Lu$_{2}$NiSn$_{6}$ (Cmmm, no. 65) was studied in GGA-PBE, where its formation energy equals -0.38 eV/atom. Within PBEsol+DMFT at 600 K with a fixed double counting, CoPtBe2 (Fm-3m) (double counting: fixed, kelvin: 600) is found to have a magnetic-ion share of the DMFT DOS at the gap edge where that share is smaller (0 if gapless or if a wide band sets the gap) of 0.0 %.